Calculated properties

crystal & space group & case & functional & calculated band gap E$_{g}$ [eV] \\
\hline
RbCdF$_{3}$ (rubidium cadmium trifluoride) & Pm$\bar{3}$m & -2.25% isotropic strain within the (110) plane & HSE06@PBE & 5.05 \\